{"compound": "RuSn2", "space_group": "I4/mcm", "system": "-0.8% uniaxial strain along [100]", "method": "rSCAN", "average DOS within approximately ±0.2 eV of the Fermi level [states/eV per atom]": 0.586}
{"compound": "TaMnNi5Rh", "space_group": "Pmmm", "system": "+1.6% uniaxial strain along [010]", "method": "vdW-DF-C09", "average DOS within approximately ±0.2 eV of the Fermi level [states/eV per atom]": 0.801, "spin polarization ratio near the Fermi energy [%]": 4.52, "maximum local spin moment [Bohr magnetons]": 3.302}